Within r2SCAN+SOC, the (010) surface of MgCu2SiSe3Te [Cm] (4.1 Å film) is found to have an E_surf of 0.44 J m-2.